Computed values

crystal; case; functional; remark; result
amorphous InGaZnO4 (cooled at 3 K/ps); "O atom (bonded to 3 Ga and 1 Zn; to 3 Ga without the defect; 3.98 Å from the defect) at interstitial H (charge -1; as a hydroxyl; nearest metals Ga at 2.4 Å, In at 2.5 Å, Zn at 2.6 Å, In at 2.6 Å and Ga at 3.5 Å)"; HSE06 on r²SCAN geometries; "such values missed their lab check; a learned potential made the glass; metals trap two of the electrons, and in HSE06 such forms are almost never as stable as charge +1; includes a lasting rearrangement of the glass"; ¹⁷O quadrupolar coupling constant C_Q 3.02 MHz
amorphous mixed oxide of indium, gallium and zinc in the atomic proportions 1:2:1; "O atom (bonded to 1 In and 2 Ga; 3.25 Å from the defect) (the higher in coupling of 2 such) at an O vacancy (charge +2; the missing O was bonded to 2 In and 1 Ga; nearest metals Ga at 2.0 Å, In at 2.0 Å, In at 2.9 Å, In at 3.4 Å and Ga at 3.5 Å)"; r2SCAN; "such values missed their lab check; a learned potential made the glass; includes a lasting rearrangement of the glass"; "¹⁷O quadrupolar coupling constant C_Q 6.20 MHz; quadrupolar asymmetry parameter η_Q 0.09"
amorphous In-Zn oxide (In:Zn = 1:1); "O atom (bonded to 2 In and 2 Zn; 3.30 Å from the defect) (the higher in coupling of 2 such) at interstitial H (charge -1; as a hydroxyl; nearest metals In at 2.3 Å, In at 2.7 Å, Zn at 2.8 Å, In at 2.8 Å and Zn at 3.0 Å)"; HSE06 on r²SCAN geometries; "such values missed their lab check; a learned potential made the glass; it may ionize in a larger cell; metals trap two of the electrons, and in HSE06 such forms are almost never as stable as charge +1; includes a lasting rearrangement of the glass"; ¹⁷O quadrupolar coupling constant C_Q 2.43 MHz
a-Ga-Zn-O (cation ratio Ga:Zn = 1:2); "O atom (bonded to 1 Ga and 2 Zn; 3.02 Å from the defect) at interstitial H (charge -1; as H on metal; nearest metals Ga at 1.5 Å, Zn at 2.2 Å, Zn at 2.3 Å, Zn at 2.9 Å and Zn at 3.4 Å)"; LAK on r²SCAN geometries; "such values missed their lab check; a learned potential made the glass; usually not the lowest form at this charge"; ¹⁷O quadrupolar coupling constant C_Q -3.47 MHz
amorphous mixed oxide of indium, gallium and zinc in the atomic proportions 4:2:3; "O atom (bonded to 1 In and 3 Zn; 3.00 Å from the defect) at interstitial H (charge -1; as H on metal; nearest metals In at 1.8 Å, Zn at 1.8 Å, Ga at 2.8 Å, In at 2.9 Å and Zn at 3.0 Å)"; HSE06 on r²SCAN geometries; "such values missed their lab check; a learned potential made the glass; usually not the lowest form at this charge"; ¹⁷O quadrupolar coupling constant C_Q -2.30 MHz
amorphous In-Zn oxide (In:Zn = 1:2); "O atom (bonded to 3 In and 1 Zn; 3.61 Å from the defect) at interstitial H (charge +1; as a hydroxyl; nearest metals Zn at 2.3 Å, In at 2.6 Å, In at 2.8 Å, In at 2.9 Å and Zn at 3.2 Å)"; r2SCAN; "such values missed their lab check; a learned potential made the glass"; "¹⁷O quadrupolar coupling constant C_Q 2.41 MHz; quadrupolar asymmetry parameter η_Q 0.27"
a-In-Ga-O (cation ratio In:Ga = 3:1); "O atom (of a hydroxyl; neighbours In at 2.10 Å (which has 4 O), In at 2.21 Å (6 O); H at 0.983 Å; 0.98 Å from the defect) at interstitial H (charge -1; as a hydroxyl; nearest metals In at 2.6 Å, In at 2.8 Å, In at 2.8 Å, In at 2.9 Å and Ga at 3.0 Å)"; HSE06 on r²SCAN geometries; "such values missed their lab check; a learned potential made the glass; the structure isn't a minimum in HSE06; it may ionize in a larger cell; metals trap two of the electrons, and in HSE06 such forms are almost never as stable as charge +1; includes a lasting rearrangement of the glass; the sign means little, as η is near 1"; "¹⁷O quadrupolar coupling constant C_Q -5.39 MHz; quadrupolar asymmetry parameter η_Q 0.93"
amorphous In-Ga-Zn oxide (In:Ga:Zn = 5:1:6); "O atom (neighbours Ga at 1.88 Å (which has 4 O), In at 2.11 Å (5 O), In at 2.25 Å (6 O); 3.24 Å from the defect) at an O vacancy holding one H (charge -1; as H on metal; the missing O was bonded to 2 In and 2 Zn; nearest metals Zn at 2.0 Å, Zn at 2.1 Å, In at 2.1 Å, In at 2.3 Å and In at 3.7 Å)"; LAK on r²SCAN geometries; "such values missed their lab check; a learned potential made the glass; metals trap two of the electrons, and in HSE06 such forms are almost never as stable as charge +1; includes a lasting rearrangement of the glass"; "¹⁷O quadrupolar coupling constant C_Q 2.34 MHz; quadrupolar asymmetry parameter η_Q 0.70"
amorphous mixed oxide of indium, gallium and zinc in the atomic proportions 5:1:3; O atom (bonded to 3 In and 1 Zn at 1.98 to 2.22 Å), quenched sample no. 3, free of defects; HSE06 on r²SCAN geometries; "such values missed their lab check; a learned potential made the glass"; ¹⁷O quadrupolar coupling constant C_Q 1.80 MHz
amorphous mixed oxide of indium, gallium and zinc in the atomic proportions 1:3:6; "O atom (bonded to 2 In, 1 Ga and 1 Zn; 3.34 Å from the defect) at an O vacancy holding two H (charge +2; as one H on metal and a hydroxyl; the missing O was bonded to 1 In, 1 Ga and 1 Zn; nearest metals Ga at 2.1 Å, Zn at 2.5 Å, In at 2.7 Å, Zn at 3.3 Å and Ga at 3.5 Å)"; LAK on r²SCAN geometries; "such values missed their lab check; a learned potential made the glass"; ¹⁷O quadrupolar coupling constant C_Q 4.07 MHz
amorphous mixed oxide of indium, gallium and zinc in the atomic proportions 10:1:1; "O atom (bonded to 3 In and 1 Zn; 2.46 Å from the defect) at an O vacancy holding two H (charge +2; as one H on metal and a hydroxyl; the missing O was bonded to 3 In; nearest metals In at 1.8 Å, In at 2.3 Å, In at 2.3 Å, In at 3.2 Å and In at 3.6 Å)"; HSE06 on r²SCAN geometries; "such values missed their lab check; a learned potential made the glass"; ¹⁷O quadrupolar coupling constant C_Q 1.99 MHz
amorphous In-Ga oxide (In:Ga = 1:2); "O atom (bonded to 3 Ga; 3.81 Å from the defect) (the lower in coupling of 2 such) at an O vacancy holding two H (charge 0; as two H on metals; the missing O was bonded to 4 Ga; nearest metals Ga at 1.6 Å, Ga at 2.1 Å, Ga at 2.3 Å, Ga at 2.3 Å and Ga at 3.2 Å)"; r2SCAN; "such values missed their lab check; a learned potential made the glass"; "¹⁷O quadrupolar coupling constant C_Q 5.45 MHz; quadrupolar asymmetry parameter η_Q 0.67"
amorphous mixed oxide of indium, gallium and zinc in the atomic proportions 1:1:2; "O atom (bonded to 1 Ga and 2 Zn; 3.40 Å from the defect) at an O vacancy (charge +2; the missing O was bonded to 2 In and 2 Zn; nearest metals Zn at 2.0 Å, In at 2.4 Å, In at 2.4 Å, Zn at 3.0 Å and Ga at 3.4 Å)"; LAK on r²SCAN geometries; "such values missed their lab check; a learned potential made the glass; includes a lasting rearrangement of the glass"; ¹⁷O quadrupolar coupling constant C_Q -4.01 MHz
amorphous mixed oxide of indium, gallium and zinc in the atomic proportions 2:1:2; "O atom (bonded to 2 In and 1 Zn; 3.95 Å from the defect) at an O vacancy (charge +2; the missing O was bonded to 2 In and 1 Zn; nearest metals In at 2.3 Å, In at 2.4 Å, Zn at 2.8 Å, In at 2.8 Å and In at 3.1 Å)"; LAK on r²SCAN geometries; "such values missed their lab check; a learned potential made the glass"; ¹⁷O quadrupolar coupling constant C_Q 3.67 MHz
amorphous In-Ga-Zn oxide (In:Ga:Zn = 3:1:2); O atom (bonded to 3 In and 1 Zn at 1.91 to 2.27 Å), defect-free, quenched sample 2; LAK on r²SCAN geometries; "such values missed their lab check; a learned potential made the glass"; ¹⁷O quadrupolar coupling constant C_Q 2.31 MHz
amorphous mixed oxide of indium, gallium and zinc in the atomic proportions 2:2:1; "O atom (bonded to 3 In and 1 Zn; 3.68 Å from the defect) at interstitial H (charge -1; as H on metal; nearest metals Ga at 1.7 Å, Zn at 1.7 Å, In at 3.0 Å, Ga at 3.0 Å and In at 3.2 Å)"; r2SCAN; "such values missed their lab check; a learned potential made the glass; usually not the lowest form at this charge; includes a lasting rearrangement of the glass"; "¹⁷O quadrupolar coupling constant C_Q -2.01 MHz; quadrupolar asymmetry parameter η_Q 0.86"
amorphous mixed oxide of indium, gallium and zinc in the atomic proportions 1:3:2; "O atom (bonded to 2 In and 1 Ga; 2.89 Å from the defect) at interstitial H (charge -1; as a hydroxyl; nearest metals Zn at 2.3 Å, Ga at 2.4 Å, Ga at 2.4 Å, In at 2.8 Å and In at 3.2 Å)"; HSE06 on r²SCAN geometries; "such values missed their lab check; a learned potential made the glass; metals trap two of the electrons, and in HSE06 such forms are almost never as stable as charge +1; includes a lasting rearrangement of the glass"; ¹⁷O quadrupolar coupling constant C_Q 5.97 MHz
amorphous In-Zn oxide (In:Zn = 1:3); "O atom (of a hydroxyl; neighbours Zn at 1.97 Å (which has 4 O), Zn at 1.99 Å (5 O), Zn at 2.02 Å (3 O); H at 1.014 Å; 1.01 Å from the defect) at interstitial H (charge -1; as a hydroxyl; nearest metals Zn at 2.2 Å, Zn at 2.3 Å, Zn at 2.4 Å, Zn at 2.6 Å and In at 2.8 Å)"; HSE06 on r²SCAN geometries; "such values missed their lab check; a learned potential made the glass; it may ionize in a larger cell; metals trap two of the electrons, and in HSE06 such forms are almost never as stable as charge +1"; "¹⁷O quadrupolar coupling constant C_Q -3.19 MHz; quadrupolar asymmetry parameter η_Q 0.66"
amorphous In-Ga-Zn oxide (In:Ga:Zn = 1:1:4); O atom (bonded to 1 Ga and 3 Zn at 1.85 to 2.02 Å), defect-free, quenched sample 1; HSE06 on r²SCAN geometries; "such values missed their lab check; a learned potential made the glass"; ¹⁷O quadrupolar coupling constant C_Q 2.98 MHz
amorphous mixed oxide of indium, gallium and zinc in the atomic proportions 2:1:1; "O atom (bonded to 3 In and 1 Zn; 3.15 Å from the defect) at an O vacancy (charge +2; the missing O was bonded to 1 In and 2 Ga; nearest metals In at 2.1 Å, Ga at 2.6 Å, Ga at 2.7 Å, Zn at 3.2 Å and In at 3.3 Å)"; HSE06 on r²SCAN geometries; "such values missed their lab check; a learned potential made the glass; the sign means little, as η is near 1"; ¹⁷O quadrupolar coupling constant C_Q -3.19 MHz
amorphous Ga2O3; "O atom (bonded to 3 Ga; 2.94 Å from the defect) at an O vacancy (charge 0; the missing O was bonded to 3 Ga; nearest metals Ga at 1.5 Å, Ga at 1.6 Å, Ga at 2.5 Å, Ga at 3.3 Å and Ga at 3.3 Å)"; LAK on r²SCAN geometries; "such values missed their lab check; a learned potential made the glass"; ¹⁷O quadrupolar coupling constant C_Q 6.00 MHz